{"compound": "h-boron nitride", "system": "V_B-C_N complex, at the measured lattice, charge -1, spin 1/2, about C1 symmetry, nucleus: B with 3 N at 1.46 to 1.59 Å, 3.06 Å from the atom with the most spin", "method": "DFT-HSE06", "remark": "a lower, rearranged state exists; in a test radical the isotropic part was over 25% off the all-electron value", "smallest-magnitude ¹¹B A-tensor principal component [MHz]": 0.16, "boron-11 HFC principal value (second largest in magnitude) [MHz]": -1.51, "boron-11 HFC principal value (largest in magnitude) [MHz]": -3.24, "core spin-polarisation contribution to the ¹¹B Fermi contact term [MHz]": -1.37}